First-principles data

## La3Cu4Zn2 (space group C2/m, monoclinic)
r²SCAN results
mean net atomic charge of La from Bader analysis: 1.39 e
mean net atomic charge of Cu from Bader analysis: -0.77 e
mean net atomic charge of Zn from Bader analysis: -0.56 e

## Rb2KFeOF5 (space group I4mm)
r2SCAN+U shifted to the HSE06 gap results
long-wavelength refractive index: 1.56
optical dielectric constant: 2.44
real part of the complex refractive index at 589 nm: 1.58
Δn(λ → ∞): 0.189
birefringence Δn at 589 nm: 0.217
Abbe number: 31